Computed values

PbHfS3 in Cmcm, (041) surface by r2SCAN+rVV10 => surface energy σ 0.6 J m-2